Calculated properties

We ran PBEsol on CuGa₄AlTe₈ (#111) (+1.5% [001] uniaxial strain) and found that its onset of strong absorption (10 per μm) is 1.508 eV, its reflectance at 589 nm is 37.88 %, its refractive index at 589 nm is 3.894, its extinction coefficient at 589 nm is 1.059, its refractive index at 193 nm is 1.232 and its extinction coefficient at 193 nm is 2.274.
When HfPdCuIn (#216) is calculated with RPA@r2SCAN, the energy of formation is -0.48 eV/atom.
We ran r2SCAN on Mo₄Ni (#69) and found that its density of states within about 0.2 eV of the Fermi level is 0.683 states/eV per atom.
We ran HSE06 on Cu2Ga2STe3 (P1) and found that its lattice constant a is 5.877 Å, its lattice constant b is 5.910 Å, its lattice constant c is 7.112 Å, its density is 5.607 g/cm³ and its mean distance to the nearest neighbour is 2.433 Å.
When Ta₄Ge₃P (#166) is calculated with r2SCAN, the density of states within about 0.2 eV of the Fermi level is 0.347 states/eV per atom.
We ran PBEsol on Hf2V3Cu (R-3m) and found that its density of states within about 0.2 eV of the Fermi level is 1.101 states/eV per atom.
We ran MACE-MPA-0 (machine-learned potential) on TaRu₂In (#225) (sheared by +4.5% between the [110] and [001] axes) and found that its energy relative to the unstrained cell is 14.15 meV/atom and its shear stress is 6.217 GPa.
We ran r2SCAN+rVV10 on PbH₃BrClF (#62) and found that its mean electron mass is 1.63 m_e.